Computed values

| Crystal | Symmetry | Case | lab value | Functional | Remark | E_vac − E_VBM [eV] |
|---|---|---|---|---|---|---|
| Ba3CrN3 (0001) surface | P63/m, #176 | t_film = 5.4 Å | - | WC | - | 0.98 |
| Sr5SSe4 | I4/mmm | (100) surface, 8.7 Å film | - | HSE06 | - | 4.67 |
| indium phosphide (100) surface | P42/mnm, #136 | t_film = 7.2 Å | InP (F-43m): ionisation energy = 5.65 eV ((100) face, cleaned and annealed surface, UV photoemission) | LDA | - | 5.44 |
| ordered Hf0.75Zr0.25S2 | - | freestanding sheet | - | PBEsol | - | 6.33 |
| IrAsTe (001) surface | P213, #198 | t_film = 9.2 Å | - | BLYP | - | 4.41 |
| ilmenite-type zinc metagermanate (10-11) surface | - | t_film = 4.1 Å | - | LDA | - | 6.41 |
| Ga2Se5 | C2/m, #12 | freestanding sheet, 1L | - | HSE06+D3 | - | 5.98 |
| MgCd3Zn2S6 | - | (10-10) film, about 12 Å thick ({11-20} on the underlying hexagonal axes), with Te for the outermost S | - | HSE06 | - | 6.56 |
| CsCu2Cl2I | P21/m | (100) surface, 21.2 Å film | - | GAM | - | 4.52 |
| MgHg2Te3 (100) surface | Cmc21, #36 | t_film = 13.7 Å | - | TM | - | 5.36 |
| Al2AsSb | P3m1 | (11-20) surface, 6.3 Å film | - | HSE12 | - | 5.70 |
| CsSnBi | P63mc | (11-20) surface, 9.2 Å film | - | HSE06 | - | 3.53 |
| CsH2N (110) surface | P21/m, #11 | t_film = 9.6 Å | - | r²SCAN | - | 2.89 |
| TiSiO4 | P-421m | (100) surface, 10.9 Å film | - | optB86b-vdW+U | - | 7.80 |
| Sr2HfPbO6 (010) surface | P21/c, #14 | t_film = 5.9 Å | - | HSE06 | - | 6.05 |
| LiBaGaP2 (110) surface | C2/m, #12 | t_film = 7.6 Å | - | vdW-DF-C09 | - | 3.79 |
| Rb2Te5 (110) surface | C2/m, #12 | t_film = 13.5 Å | - | PBEsol | - | 3.66 |
| YSI | - | freestanding sheet | - | SCAN+rVV10 | - | 6.96 |
| Ga2Si2O7 (110) surface | C2/m, #12 | t_film = 9.7 Å | - | HSE06 | - | 9.08 |
| AuAsTe | Pca21, #29 | freestanding sheet, 2-layer stack | - | v2-sregTM | - | 4.77 |
| CoGeTe (001) surface | Pbca, #61 | t_film = 16.5 Å | - | PBEsol | - | 4.84 |
| B2CS | I-42d | (110) surface, 5.8 Å film | - | r2SCAN+rVV10 | - | 5.41 |
| WSSe | Pnma, #62 | freestanding sheet, 1L | - | LDA | - | 5.64 |
| SrMg2I6 | C2/m | sheet, 2 layers | - | HSE06+D3 | - | 7.18 |
| MnFe2F8 (110) surface | I-42m, #121 | t_film = 10.0 Å | - | WC | not the ground state | 6.83 |
| RbFeS2 (001) surface | C2/c, #15 | t_film = 9.5 Å | - | LDA | - | 4.71 |
| ordered Mg0.5Zn0.5SiO3 (110) surface | C2/c, #15 | t_film = 12.9 Å | - | HSE12 | - | 8.44 |
| monoclinic sodium antimony disulfide (001) surface | - | t_film = 14.2 Å | - | TASK | - | 4.78 |
| CsNaTe (100) surface | P4/nmm, #129 | t_film = 5.2 Å | - | HISS | - | 3.54 |
| ordered MgS0.5Te0.5 (11-20) surface | R3m, #160 | t_film = 12.8 Å | - | mTASK | - | 5.88 |
| PbClBr | Pnma | (110) surface, 5.9 Å film | - | PBEsol | - | 6.56 |
| FeAsSe (010) surface | P21/c, #14 | t_film = 14.5 Å | - | HSE06 | - | 4.77 |